Calculated properties

The C vacancy at the Si-core 30° Shockley partial in cubic SiC (F-43m) (Burgers vector 1/6⟨112⟩, line along ⟨110⟩, glide plane (111), core structure: glide set, with its core atoms paired along the line, one defect per 12.3 Å of line) was studied in r²SCAN (remark: this method missed its lab check in Si), where its binding energy to the dislocation (positive if they attract, Fermi level 0.49 eV above the valence band) equals 1.00 eV and its binding energy to the dislocation (positive if they attract, Fermi level 1.72 eV above the valence band) equals 2.32 eV.